DFT results

Task: estimate the DFT-LDA result for Ge2SSe (space group Pmn21) (remark: doubtful: it includes the strain energy of another functional's geometry).
Answer: ΔH_f -0.3 eV/atom

Task: estimate the r2SCAN meta-GGA result for Cs2Tl2Br3Cl3 (space group Fmm2) (-0.8% uniaxial strain along [010]).
Answer: volume per atom 37 Å^3/atom

Task: estimate the DFT (PBE) result for a freestanding sheet of HfSTe (in-plane strain: +2%, biaxial).
Answer: CBM depth below vacuum 4.6 eV

Q: What does DFT (PBE) give for thallium monofluoride (space group Pm-3m)?
A: The computed minimum direct band gap is 1.879 eV.

Q: What does MACE-MPA-0 (machine-learned potential) give for MnNbAs2 (space group P-3m1) (+2% biaxial strain parallel to (0001))?
A: The E_strained − E_unstrained is 2.423 meV atom⁻¹ and the average in-plane stress (tensile positive) is 1.129 GPa.

Task: estimate the DFT (PBEsol) result for zinc-blende ZnS (space group F-43m) (+1.5% shear strain between [110] and [001]).
Answer: frequency of the lowest Γ-point optical mode (negative values denote imaginary frequencies) 278.8 cm-1

Task: estimate the DFT (PBEsol) result for Ca3In2As4 (space group Pnnm) (-1.5% biaxial strain parallel to (010)) (remark: doubtful).
Answer: E_strained − E_unstrained 3.992 meV atom⁻¹

Q: What does SevenNet-0 (machine-learned potential) give for LaYAl2O6 (space group I-42m) (+2.4% [110] uniaxial strain)?
A: The E_strained − E_unstrained is 3.937 meV atom⁻¹ and the uniaxial stress (+ tensile, − compressive) is 4.784 GPa.

Task: estimate the r²SCAN+D4 result for AgSbS2 (space group Pmmm).
Answer: density of states within about 0.2 eV of the Fermi energy 0.514 states/eV per atom and mean magnitude of the group velocity on the Fermi surface 5.498 10⁵ m/s

Task: estimate the DFT-LDA result for AuBiNF (space group P3m1).
Answer: density of states within about 0.2 eV of the Fermi energy 0.436 states/eV per atom and mean magnitude of the group velocity on the Fermi surface 5.711 10⁵ m/s

Task: estimate the DFT-LDA result for CdNiF4 (space group P4/mmm) (remark: not the ground state).
Answer: computed band gap 0.0 eV

Task: estimate the DFT (PBEsol) result for In3GaP4 (space group Cm) (remark: without LO-TO splitting).
Answer: highest-frequency Γ mode without LO–TO splitting 352 cm-1

Q: What does EAM (force field) give for PtNiAl (space group P3m1) (remark: doubtful: it relaxed to a cell whose proportions differ from the given one's by over 8%)?
A: The volume per atom is 14 Å^3/atom.

Q: What does HSE06 hybrid DFT give for CdZnTe2 (space group P3m1)?
A: The computed band gap is 1.5 eV.

Measurements on MoS2 (R3m) find a density of 5.0098 g/cm³ (3R, single crystal) and a = 3.16, c = 18.33 Å (3R).
Q: What does rev-vdW-DF2 give for 3R-moly disulfide (space group R3m)?
A: The density is 4.964 g/cm³, the avg. NN distance r_NN is 2.410 Å, the unit-cell parameter a is 3.171 Å, the unit cell dimension c is 18.45 Å and the average of the 3 shortest interatomic distances from the S site is 2.410 Å.

Q: What does r2SCAN meta-GGA give for YInN2 (space group Cmmm)?
A: The computed band gap is 1.3 eV.

Task: estimate the r2SCAN meta-GGA result for Cu6AlGe (space group Pmm2) (+1% biaxial strain parallel to (100)).
Answer: density of states within about 0.2 eV of the Fermi energy 0.274 states/eV per atom, E_strained − E_unstrained 1.946 meV atom⁻¹ and average in-plane stress (tensile positive) 2.490 GPa

Task: estimate the revPBE+D3(BJ) result for SnSi7C8 (space group P3m1) (-1.6% biaxial strain parallel to (0001)).
Answer: computed minimum direct band gap 2.135 eV

Task: estimate the DFT (PBEsol) result for NbWO5 (space group Amm2) (remark: doubtful).
Answer: density of states within about 0.4 eV of the Fermi energy 0.356 states/eV per atom

Task: estimate the PBEsol+D3(BJ) result for In5GaAsP2Sb3 (space group Pm).
Answer: volume per atom 29 Å^3/atom

Task: estimate the GLLB-SC result for SnSi4Ge5 (space group I-4).
Answer: directionally averaged hole effective mass (harmonic mean) 0.143 m_0

Task: estimate the r²SCAN+SOC result for CuAu-ordered Ga2AsSb (space group P-4m2) (+1.2% biaxial strain parallel to (001)).
Answer: E_strained − E_unstrained 2.355 meV atom⁻¹ and average in-plane stress (tensile positive) 1.200 GPa

Task: estimate the r2SCAN meta-GGA result for ScBP2 (space group P-3m1).
Answer: volume per atom 15 Å^3/atom

Q: What does HSE06@PBE give for Mg2CdZnO4 (space group Pm) (+1.12% shear strain between [001] and [010])?
A: The computed band gap is 2.7 eV.